Computed values

Crystal & Space group & System & Functional & r²SCAN adsorption energy E_ads of molecularly adsorbed H₂O [eV] \\
\hline
rhombohedral Zr₃Tl₂C₂ (0001) surface & R3̄m & - & DFT-r2SCAN & -0.21 \\
monoclinic Cu₆Sn₅ (112) surface & - & - & DFT-r2SCAN & -0.33 \\
monoclinic Pd₆AuAl (312̄) surface & C2/m & - & DFT-r2SCAN & -0.50 \\
Ti2AuB & Cmcm & (010) surface & DFT-r2SCAN & -0.28 \\